crystal  symmetry  system  method  remark  result
InMgRu  Pmmm, orthorhombic  -  HSE06  -  bulk modulus 96 GPa
Ba2PtSe  P4/mmm  -  TASK  -  electron effective mass 0.34 electron masses
ScGa2AlN4  P-4m2  -3% biaxial strain in the (110) plane  optB88-vdW  -  volume 11.8 Å³ per atom
InN6Sc2Y3  P2/m, monoclinic  -  PBEsol  -  formation energy -1.51 eV per atom
CaIInS  R3m, rhombohedral  -  evGW0@r²SCAN  -  computed band gap 2.92 eV
GaAl3N4  Cm  -1.5% biaxial strain in the (001) plane  HSE06+BSE  -  refractive index at 589 nm with excitons 2.254
KLiO  I4/mmm, tetragonal  -  AK13  -  electron effective mass 1.12 electron masses
CuInPt2  Pmmm, orthorhombic  -  r2SCAN  -  electron-phonon coupling constant λ 0.142; electrons' mean free path at 300 K 32.48 nm
Cs5K3S2Se2  Cm, monoclinic  -  r2SCAN  -  static dielectric constant 6.7
GeMg2Sb4Si  I-4, tetragonal  -  r²SCAN+rVV10  -  volume 30.5 Å³ per atom
Ba2CCl2N2  C2/m, monoclinic  -  HSE06  -  elastic Debye temperature 217.5 K
LaPdGeC  P4/nmm  -  PBEsol  -  elastic constant C33 209.2 GPa; elastic constant C44 50.69 GPa; Poisson's ratio (Hill average) 0.324; longitudinal speed of sound in a polycrystal 4.897 km/s; transverse speed of sound in a polycrystal 2.501 km/s; elastic Debye temperature 318.8 K
GeIn2S5Sn  R3m, rhombohedral  -  rVV10  -  lowest optical phonon at the zone centre (negative if imaginary) 29.39 cm⁻¹
Ti4TaV3Mn2  Amm2  -  r2SCAN  -  formation energy 0.03 eV per atom
BaCd2F8Sr  Cm, monoclinic  -  r2SCAN  doubtful: the cell and its end members may not have kept one structure  energy of mixing from BaCdF4 and SrCdF4 in the Cmc21 structure 3.902 meV/atom
B2La2NiPtRh4  I4/mmm, tetragonal  -  PBEsol  -  density of states within about 0.4 eV of the Fermi level 0.213 states/eV per atom; shear modulus (Hill average) 61.56 GPa; Young's modulus (Hill average) 165.9 GPa; highest zone-centre vibration of the computed cell 627.3 cm⁻¹; energy of mixing from LaRh2PtB and LaRh2NiB in the P4/mmm structure -1.891 meV/atom; Poisson's ratio (Hill average) 0.347
Al2GeN4Zn  Pm, monoclinic  lattice fixed to that of ZnAl2SnN4  PET-MAD-S 1.6+D3(BJ) (machine-learned potential)  without LO-TO splitting  highest zone-center phonon 761 cm⁻¹
TaW3  Pm-3n, cubic  -  LDA (VWN)  doubtful  density of states within about 0.2 eV of the Fermi level 0.689 states/eV per atom
Mg3Se3TeZn  Pm, monoclinic  -  HISS  -  computed smallest direct gap 3.267 eV; hole mass (harmonic mean over directions) 0.412 m_e
CuRh2Ta  Pmmm, orthorhombic  -  r2SCAN  without LO-TO splitting  highest zone-center phonon 234 cm⁻¹
CuF6Sn  P-1, triclinic  -  N12-SX  -  computed band gap 4.31 eV
As6Ga4In3N  Cm, monoclinic  -  HSE06  -  volume 23.0 Å³ per atom
HfO4Zr  I-4m2, tetragonal  -  r2SCAN  -  volume 14.1 Å³ per atom
Cu2Au2Ag  C2/c  -0.75% biaxial strain in the (001) plane  r2SCAN  -  density of states within about 0.2 eV of the Fermi level 0.253 states/eV per atom; energy relative to the unstrained cell 1.004 meV/atom; mean in-plane stress, positive in tension -1.555 GPa
NiAl4Si  P4/mmm  -  LDA  -  density of states within about 0.2 eV of the Fermi level 0.329 states/eV per atom
Co3CuNbTa  R3m, rhombohedral  under biaxial strain of -1.5% in the (0001) plane  r2SCAN  -  strain normal to the (0001) plane 1.187 %
Ca2HfVN4  P2/m  -  r2SCAN  -  β of the conventional cell 108.2 °
SSeSn4Te2  R3m, rhombohedral  under biaxial strain of +1.2% in the (11-20) plane  r2SCAN  -  energy relative to the unstrained cell 1.617 meV/atom; mean in-plane stress, positive in tension 0.709 GPa
S3Se3Sn2Zr  P3m1, trigonal  +0.75% uniaxial deformation along [11-20]  HSE06+D3(BJ)  -  lowest optical phonon at the zone centre (negative if imaginary) 26.05 cm⁻¹
Cs2GeHgSe4  I-42m, tetragonal  -  HSE06  -  volume 33.8 Å³ per atom
W2Zr3  I4/mmm, tetragonal  -  PET-OMat-S (machine-learned potential)  -  bulk modulus 112 GPa
Cd6Co2Ni3Rh  Immm, orthorhombic  -  LDA (VWN)  -  magnetic moment 0.00 μB per atom